When HfCl4 adsorbed on a full inhibitor layer of butylphosphonic acid (bound by BuPO3H2 + OH* → PC4H10O3* + H2O; 0.7 per nm²) on methylated amorphous SiO2 (a model of SiOCH), with 2.8 Si-CH3 and 1.4 OH per nm² (1.45 nm² cell) is calculated with ωB97M-V//r2SCAN+rVV10 (remark: not checked against measurements; one patch of a glass that a learned potential made; the slab may have a lower form), the energy change on adsorption of the intact molecule (negative if bound) is -1.77 eV.